At the HSE06 hybrid DFT level, Mg₃K₂CsH₉ (space group #166) shows a calculated E_g^dir of 4.19 eV and a calculated fundamental gap including spin–orbit effects of 3.68 eV.
According to r2SCAN meta-GGA, Al₂Cu₄ZrCa (space group #187) has a NN Cu–Al separation of 2.50 Å, a NN Zr–Cu separation of 2.63 Å and a NN Ca–Cu separation of 2.93 Å.